First-principles data

zircon-type hafnium silicate, palladium in an interstitial position, most stable configuration on the diffusion path; r²SCAN (remark: not checked against measurements); algebraically smallest eigenvalue of P$_{ij}$, the elastic dipole tensor, in the 0 charge state (positive if the crystal expands): 13.0 eV; intermediate principal elastic dipole component, charge 0 (sign convention: positive = expansive): 14.5 eV; highest principal component of the elastic dipole tensor, P$_{max}$ (charge state 0, positive for expansion of the host): 18.2 eV
alpha-alumina, substitutional osmium impurity at the aluminum site, minimum-energy configuration at every charge state; r²SCAN (remark: the supercell may bias an open shell's anisotropy; not checked against measurements); algebraically smallest eigenvalue of P$_{ij}$, the elastic dipole tensor, in the 0 charge state (positive if the crystal expands): 11.7 eV; intermediate principal elastic dipole component, charge 0 (sign convention: positive = expansive): 12.7 eV; highest principal component of the elastic dipole tensor, P$_{max}$ (charge state 0, positive for expansion of the host): 12.7 eV
zinc blende indium phosphide (No. 216), carbon in an interstitial position, most stable configuration on the diffusion path; GGA-PBEsol (remark: the same calculation in r2SCAN missed its lab check); algebraically smallest eigenvalue of P$_{ij}$, the elastic dipole tensor, in the 0 charge state (positive if the crystal expands): 2.3 eV; intermediate principal elastic dipole component, charge 0 (sign convention: positive = expansive): 6.5 eV; highest principal component of the elastic dipole tensor, P$_{max}$ (charge state 0, positive for expansion of the host): 9.7 eV
hexagonal La2O3 (P-3m1), F on O's site next to Hf on La's site, in its lowest form at each charge; HSE (remark: the supercell may bias an open shell's anisotropy; unreliable, as a carrier is only weakly bound; not checked against measurements); P$_{min}$ (q = +1, E$_F$ at VBM), lowest principal value of the elastic dipole tensor P$_{ij}$ (P > 0 for expansion): -4.9 eV; P$_2$ (principal elastic dipole components ordered P$_1$ ≤ P$_2$ ≤ P$_3$, positive = expansive), q = +1, E$_F$ = E$_{VBM}$: -0.3 eV; largest principal value of the elastic dipole tensor in charge state +1 with the Fermi level at the VBM (positive for lattice expansion): 0.9 eV
3C-silicon carbide, hydrogen-aluminum pair ($\mathrm{H_{i}}$–$\mathrm{Al_{Si}}$), minimum-energy configuration at every charge state; HSE (remark: not checked against measurements); algebraically smallest eigenvalue of P$_{ij}$, the elastic dipole tensor, in the 0 charge state (positive if the crystal expands): 3.8 eV; intermediate principal elastic dipole component, charge 0 (sign convention: positive = expansive): 10.1 eV; highest principal component of the elastic dipole tensor, P$_{max}$ (charge state 0, positive for expansion of the host): 12.0 eV
wurtzite GaN (P63mc), B on Ga's site next to Be on Ga's site, in its lowest form at each charge; HSE (remark: the pair may not be bound; not checked against measurements); P$_{min}$ (q = -1, E$_F$ at VBM), lowest principal value of the elastic dipole tensor P$_{ij}$ (P > 0 for expansion): -26.9 eV; P$_2$ (principal elastic dipole components ordered P$_1$ ≤ P$_2$ ≤ P$_3$, positive = expansive), q = -1, E$_F$ = E$_{VBM}$: -25.8 eV; largest principal value of the elastic dipole tensor in charge state -1 with the Fermi level at the VBM (positive for lattice expansion): -22.0 eV
CuAu-I ordered In$_{0.5}$Ga$_{0.5}$As, silicon-beryllium pair ($\mathrm{Si_{In}}$–$\mathrm{Be_{Ga}}$), ordered alloy, lowest-energy configuration for each charge state; r²SCAN (remark: not checked against measurements); algebraically smallest eigenvalue of P$_{ij}$, the elastic dipole tensor, in the 0 charge state (positive if the crystal expands): -12.2 eV; intermediate principal elastic dipole component, charge 0 (sign convention: positive = expansive): -10.8 eV; highest principal component of the elastic dipole tensor, P$_{max}$ (charge state 0, positive for expansion of the host): -10.7 eV
rock-salt ZrN (Fm-3m), Pt on Zr's site next to a vacancy of Zr, in the lowest form on its migration path; r²SCAN (remark: not checked against measurements); lowest eigenvalue of the elastic dipole tensor (positive for lattice expansion): 4.8 eV; second-largest principal component of the elastic dipole tensor (positive if the defect expands the lattice): 4.8 eV; largest principal value of the elastic dipole tensor (positive for lattice expansion): 5.2 eV
C (Fd-3m), interstitial Ru, in the lowest form on its migration path; GGA-PBEsol (remark: a rival form or path lies close; the same calculation in r2SCAN missed its lab check); algebraically smallest eigenvalue of P$_{ij}$, the elastic dipole tensor, in the 0 charge state (positive if the crystal expands): 43.0 eV; intermediate principal elastic dipole component, charge 0 (sign convention: positive = expansive): 48.0 eV; highest principal component of the elastic dipole tensor, P$_{max}$ (charge state 0, positive for expansion of the host): 92.3 eV
zinc blende gallium arsenide, hydrogen-silicon pair ($\mathrm{H_{i}}$–$\mathrm{Si_{Ga}}$), minimum-energy configuration at every charge state; DD-r2SCAN; algebraically smallest eigenvalue of P$_{ij}$, the elastic dipole tensor, in the 0 charge state (positive if the crystal expands): -1.1 eV; intermediate principal elastic dipole component, charge 0 (sign convention: positive = expansive): 0.1 eV; highest principal component of the elastic dipole tensor, P$_{max}$ (charge state 0, positive for expansion of the host): 0.1 eV
monoclinic hafnium oxide (No. 14), niobium-calcium pair ($\mathrm{Nb_{Hf}}$–$\mathrm{Ca_{Hf}}$), minimum-energy configuration at every charge state; DD-r2SCAN (remark: the supercell may bias an open shell's anisotropy; not checked against measurements); P$_{min}$ (q = -2, E$_F$ at VBM), lowest principal value of the elastic dipole tensor P$_{ij}$ (P > 0 for expansion): 5.4 eV; P$_2$ (principal elastic dipole components ordered P$_1$ ≤ P$_2$ ≤ P$_3$, positive = expansive), q = -2, E$_F$ = E$_{VBM}$: 7.5 eV; largest principal value of the elastic dipole tensor in charge state -2 with the Fermi level at the VBM (positive for lattice expansion): 16.6 eV
disilicon dinitride oxide (No. 36), hydrogen-phosphorus pair ($\mathrm{H_{i}}$–$\mathrm{P_{Si}}$), minimum-energy configuration at every charge state; DD-r2SCAN (remark: not checked against measurements); P$_{min}$ (q = -2, E$_F$ at VBM), lowest principal value of the elastic dipole tensor P$_{ij}$ (P > 0 for expansion): 12.1 eV; P$_2$ (principal elastic dipole components ordered P$_1$ ≤ P$_2$ ≤ P$_3$, positive = expansive), q = -2, E$_F$ = E$_{VBM}$: 15.8 eV; largest principal value of the elastic dipole tensor in charge state -2 with the Fermi level at the VBM (positive for lattice expansion): 22.9 eV
baddeleyite (zirconia), vacancy-lanthanum pair ($\mathrm{V_{O}}$–$\mathrm{La_{Zr}}$), minimum-energy configuration at every charge state; r²SCAN (remark: not checked against measurements); P$_{min}$ (q = +1, E$_F$ at VBM), lowest principal value of the elastic dipole tensor P$_{ij}$ (P > 0 for expansion): 4.6 eV; P$_2$ (principal elastic dipole components ordered P$_1$ ≤ P$_2$ ≤ P$_3$, positive = expansive), q = +1, E$_F$ = E$_{VBM}$: 11.7 eV; largest principal value of the elastic dipole tensor in charge state +1 with the Fermi level at the VBM (positive for lattice expansion): 15.0 eV
HfZrO4 (Pc), La on Zr's site next to Ta on Hf's site, an ordered alloy, in its lowest form at each charge; r²SCAN (remark: not checked against measurements); algebraically smallest eigenvalue of P$_{ij}$, the elastic dipole tensor, in the 0 charge state (positive if the crystal expands): 11.0 eV; intermediate principal elastic dipole component, charge 0 (sign convention: positive = expansive): 12.1 eV; highest principal component of the elastic dipole tensor, P$_{max}$ (charge state 0, positive for expansion of the host): 18.8 eV
cubic yttrium oxide (No. 206), substitutional bismuth impurity at the yttrium site, minimum-energy configuration at every charge state; DD-r2SCAN (remark: not checked against measurements); algebraically smallest eigenvalue of P$_{ij}$, the elastic dipole tensor, in the 0 charge state (positive if the crystal expands): 4.4 eV; intermediate principal elastic dipole component, charge 0 (sign convention: positive = expansive): 4.4 eV; highest principal component of the elastic dipole tensor, P$_{max}$ (charge state 0, positive for expansion of the host): 5.0 eV
wurtzite zinc oxide, vacancy-silver pair ($\mathrm{V_{Zn}}$–$\mathrm{Ag_{Zn}}$), minimum-energy configuration at every charge state; HSE (remark: not checked against measurements); algebraically smallest eigenvalue of P$_{ij}$, the elastic dipole tensor, in the 0 charge state (positive if the crystal expands): -1.5 eV; intermediate principal elastic dipole component, charge 0 (sign convention: positive = expansive): 6.2 eV; highest principal component of the elastic dipole tensor, P$_{max}$ (charge state 0, positive for expansion of the host): 7.6 eV
tetragonal rutile tin dioxide, iron in an interstitial position, most stable configuration on the diffusion path; GGA-PBEsol (remark: the supercell may bias an open shell's anisotropy; not checked against measurements); P$_{min}$ (q = +3, E$_F$ at VBM), lowest principal value of the elastic dipole tensor P$_{ij}$ (P > 0 for expansion): 8.2 eV; P$_2$ (principal elastic dipole components ordered P$_1$ ≤ P$_2$ ≤ P$_3$, positive = expansive), q = +3, E$_F$ = E$_{VBM}$: 9.2 eV; largest principal value of the elastic dipole tensor in charge state +3 with the Fermi level at the VBM (positive for lattice expansion): 16.6 eV
ZrSiO4 (I41/amd), N on O's site next to N on O's site, in its lowest form at each charge; HSE (remark: the pair may not be bound; not checked against measurements); P$_{min}$ (q = -2, E$_F$ at VBM), lowest principal value of the elastic dipole tensor P$_{ij}$ (P > 0 for expansion): 9.0 eV; P$_2$ (principal elastic dipole components ordered P$_1$ ≤ P$_2$ ≤ P$_3$, positive = expansive), q = -2, E$_F$ = E$_{VBM}$: 9.8 eV; largest principal value of the elastic dipole tensor in charge state -2 with the Fermi level at the VBM (positive for lattice expansion): 15.6 eV
rock salt magnesium oxide, lithium-lithium pair ($\mathrm{Li_{Mg}}$–$\mathrm{Li_{Mg}}$), minimum-energy configuration at every charge state; HSEsol (remark: the supercell may bias an open shell's anisotropy; not checked against measurements); P$_{min}$ (q = -1, E$_F$ at VBM), lowest principal value of the elastic dipole tensor P$_{ij}$ (P > 0 for expansion): -2.9 eV; P$_2$ (principal elastic dipole components ordered P$_1$ ≤ P$_2$ ≤ P$_3$, positive = expansive), q = -1, E$_F$ = E$_{VBM}$: 0.4 eV; largest principal value of the elastic dipole tensor in charge state -1 with the Fermi level at the VBM (positive for lattice expansion): 3.5 eV
rhombohedral LaAlO3 (R-3c), Si on Al's site next to a vacancy of La, in its lowest form at each charge; DD-r2SCAN (remark: rough, as the host's stress is far from linear; the supercell may bias an open shell's anisotropy; not checked against measurements); P$_{min}$ (q = -1, E$_F$ at VBM), lowest principal value of the elastic dipole tensor P$_{ij}$ (P > 0 for expansion): -12.0 eV; P$_2$ (principal elastic dipole components ordered P$_1$ ≤ P$_2$ ≤ P$_3$, positive = expansive), q = -1, E$_F$ = E$_{VBM}$: -6.5 eV; largest principal value of the elastic dipole tensor in charge state -1 with the Fermi level at the VBM (positive for lattice expansion): -4.6 eV
wurtzite AlN (P63mc), Ge on Al's site next to S on N's site, in its lowest form at each charge; r²SCAN (remark: the pair may not be bound; not checked against measurements); P$_{min}$ (q = +2, E$_F$ at VBM), lowest principal value of the elastic dipole tensor P$_{ij}$ (P > 0 for expansion): 11.2 eV; P$_2$ (principal elastic dipole components ordered P$_1$ ≤ P$_2$ ≤ P$_3$, positive = expansive), q = +2, E$_F$ = E$_{VBM}$: 11.5 eV; largest principal value of the elastic dipole tensor in charge state +2 with the Fermi level at the VBM (positive for lattice expansion): 28.6 eV
diamond cubic Si (Fd-3m), Au on Si's site next to interstitial Na, in its lowest form at each charge; DD-r2SCAN; P$_{min}$ (q = -1, E$_F$ at VBM), lowest principal value of the elastic dipole tensor P$_{ij}$ (P > 0 for expansion): 5.1 eV; P$_2$ (principal elastic dipole components ordered P$_1$ ≤ P$_2$ ≤ P$_3$, positive = expansive), q = -1, E$_F$ = E$_{VBM}$: 12.8 eV; largest principal value of the elastic dipole tensor in charge state -1 with the Fermi level at the VBM (positive for lattice expansion): 13.9 eV
zinc blende aluminum arsenide (No. 216), gold in an interstitial position, most stable configuration on the diffusion path; r²SCAN (remark: a rival form or path lies close; not checked against measurements); P$_{min}$ (q = +1, E$_F$ at VBM), lowest principal value of the elastic dipole tensor P$_{ij}$ (P > 0 for expansion): 8.0 eV; P$_2$ (principal elastic dipole components ordered P$_1$ ≤ P$_2$ ≤ P$_3$, positive = expansive), q = +1, E$_F$ = E$_{VBM}$: 9.5 eV; largest principal value of the elastic dipole tensor in charge state +1 with the Fermi level at the VBM (positive for lattice expansion): 9.5 eV
bixbyite indium oxide, fluorine-molybdenum pair ($\mathrm{F_{i}}$–$\mathrm{Mo_{In}}$), minimum-energy configuration at every charge state; HSE (remark: the supercell may bias an open shell's anisotropy; not checked against measurements); algebraically smallest eigenvalue of P$_{ij}$, the elastic dipole tensor, in the 0 charge state (positive if the crystal expands): -1.1 eV; intermediate principal elastic dipole component, charge 0 (sign convention: positive = expansive): 2.6 eV; highest principal component of the elastic dipole tensor, P$_{max}$ (charge state 0, positive for expansion of the host): 3.0 eV